{"compound": "amorphous In-Ga oxide (In:Ga = 1:5)", "system": "O atom (bonded to 3 Ga at 1.85 to 1.93 Å) (the higher in coupling of 2 such), defect-free, quenched sample 8", "method": "LAK on r2SCAN geometries", "remark": "such values missed their lab check; a learned potential made the glass", "quadrupole coupling C_Q of ¹⁷O [MHz]": 5.48}